AlN(0001) surface with three F atoms per four surface Al atoms, surface Al atom (bonded to 3 N and F; 1.8 Å below the adsorbate-free surface's top heavy atom; one of 2 alike) beside intact adsorbed MeOH, adsorbed at an areal density of 1.00/nm² / r2SCAN ΔSCF on r2SCAN+rVV10 geometries (remark: its lab check passed, but had no case like this; the slab has an unscreened polarization field; the slab's own field lowers the top's lines by roughly 0.55 eV against the substrate's; a bond of the surface opens) / ΔBE(Al 2p3/2) vs. the substrate peak: 1.01 eV / initial-state term of ΔE<sub>B</sub>(Al 2p3/2) relative to the substrate line: 0.73 eV